Calculated properties

[r²SCAN] Ge (Fd-3m), H_i at the core of the undissociated screw dislocation, Burgers vector 1/2⟨110⟩, line along ⟨110⟩, core structure: glide set, reconstructed with a double period, one defect per 16.1 Å of line: nearest-neighbor distance of H at the dislocation core, charge state 0 = 1.77 angstrom, Löwdin charge on H at the dislocation core in charge state 0 = -0.04 e, Hirshfeld-projected atomic moment of hydrogen at the dislocation core for defect charge 0 = 0.02 Bohr magnetons, core-centre distance of the minimum-energy site, charge 0 = 0.7 angstrom, percentage excess in Voronoi volume, in the pristine core, at its preferred site in charge state 0 = 3.5 %
[PBEsol] Cu (Fm-3m), 1/2⟨110⟩ edge dislocation with an H interstitial, Burgers vector 1/2⟨110⟩, line along ⟨112⟩, glide plane (111), one defect per 8.7 Å of line: bulk value of the shortest H bond length = 1.82 angstrom, Lowdin charge of H, bulk = -0.34 e